Simulation summary

## B3NPAs (Cm), (010) surface, 7.4 Å film
r2SCAN+D4 results
electron affinity: 4.22 eV